amorphous InGaZnO4 generated with a cooling rate of 270 K/ps, O atom (bonded to 2 Ga and 1 Zn; 3.53 Å from the defect) at an O vacancy (charge 0; the missing O was bonded to 1 In and 3 Zn; nearest metals In at 1.4 Å, Zn at 1.7 Å, Zn at 2.1 Å, Zn at 2.4 Å and Ga at 3.7 Å) by LAK on r²SCAN geometries (remark: such values missed their lab check; a learned potential made the glass) → quadrupole coupling C_Q of ¹⁷O 5.23 MHz